Calculated properties

At the r2SCAN meta-GGA level, rhombohedral HfBiLaCaO6(0001) surface (R3, no. 146) shows a surface energy of 1.02 J/m2.
According to r2SCAN+rVV10, tetragonal La5Sb4Te3 (I4/mmm, no. 139) has a net moment of 0.00 μB/atom.
According to r2SCAN meta-GGA, orthorhombic Ti2HfSi6(133) surface (Cmcm, no. 63) has a work function of 4.43 eV.
At the r2SCAN meta-GGA level, orthorhombic Ag5Os9Hf12 (Cmmm, no. 65) shows a bulk modulus of 186 GPa.
According to r2SCAN meta-GGA, cubic TiBe4PbO7 (F-43m, no. 216) has a net moment of 0.00 μB/atom.
At the r2SCAN meta-GGA level, Pa3C2As (P63/mmc) shows a density of 11.54 g/cm³, an energy above competing phases of 51 meV/atom, a cohesive energy of 6.94 eV/atom and a states at Fermi level of 0.45 per eV per atom.
According to G0W0 from r2SCAN (with r2SCAN's spin-orbit coupling added), Hf3ZrO8 (P-42m) has a calculated least direct gap by G0W0 with spin-orbit coupling of 6.68 eV and a calculated excess of the least direct gap over the band gap by G0W0 with spin-orbit coupling of 0.08 eV.
As measured, TiO2 (anatase, I41/amd) has a mean surface energy of 0.74 J/m² (anhydrous surface). At the r2SCAN+rVV10 level, anatase TiO2(101) surface (I41/amd, no. 141) shows a surface energy of 0.85 J/m2.
According to r2SCAN meta-GGA, trigonal MoSc2C2Cl (P-3m1, no. 164) has a calculated band gap of 0.00 eV.
According to derived from HSE06, and from the study of doping limits (r2SCAN, against HSE06's band edges), monoclinic MgSc8S16H6 (C2, no. 5) has a span between the two doping limits of 0.60 eV.
According to r2SCAN+rVV10, orthorhombic SnP2N4(111) surface (Cmm2, no. 35) (remark: may be polar) has a surface energy of 1.58 J/m2.
According to r2SCAN meta-GGA, monoclinic Zn7Pd4La3(001) surface (C2/m, no. 12) (remark: on (001), C next to La, H to La and Pd) has a barrier to splitting adsorbed CH4 in r2SCAN of 1.33 eV, a barrier to splitting gaseous CH4 in r2SCAN of 1.14 eV and a transition-state energy for splitting CH4 in r2SCAN of 1.14 eV.
According to r2SCAN meta-GGA, cubic AlGa16Os6Sc6 (Fm-3m, no. 225) has a volume of 16.7 Å³/atom.
According to derived from HSE06, and from the study of doping limits (r2SCAN+rVV10, against HSE06's band edges), tetragonal Cd2TeI2 (I-4m2, no. 119) has a span between the two doping limits of 1.84 eV.
According to r2SCAN+U, scaled to measurement, tetragonal CdSr2F6 (I4/mmm, no. 139) has an energy of Mn²⁺'s emission from r2SCAN+U of 2.29 eV.
According to r2SCAN meta-GGA, rhombohedral WScMnLiO6 (R3, no. 146) has a volume of 10.9 Å³/atom.
At the r2SCAN+rVV10 level, monoclinic ordered Ba0.5Sr1.5InO3Cl (P21, no. 4) shows a net moment of 0.00 μB/atom.
At the r2SCAN meta-GGA level, rhombohedral Al7Ag2Ca3 (R-3m, no. 166) shows a density of 3.60 g/cm³, an energy above competing phases of -6 meV/atom, a cohesive energy of 3.43 eV/atom and a states at Fermi level of 0.38 per eV per atom.
At the r2SCAN meta-GGA level, Hg4Ge23 (Pm-3n) shows an energy of formation of 0.04 eV/atom.
At the r2SCAN meta-GGA level, rhombohedral Co4Si3P (R3, no. 146) shows a density of 6.93 g/cm³, an energy above competing phases of 121 meV/atom, a cohesive energy of 4.91 eV/atom and a states at Fermi level of 0.50 per eV per atom.
At the r2SCAN meta-GGA level, monoclinic Al2Mn3Si4 (C2, no. 5) shows a bulk modulus of 179 GPa.
According to r2SCAN meta-GGA, monoclinic Pt2Ir2RhV (C2/m, no. 12) has a net moment of 0.00 μB/atom.
At the r2SCAN meta-GGA level, the (100) surface of Cu3Se2S (Cmcm) shows a surface energy of 0.41 J/m2.
According to r2SCAN meta-GGA, orthorhombic LaOS (Cmce, no. 64) has a bulk modulus of 93 GPa.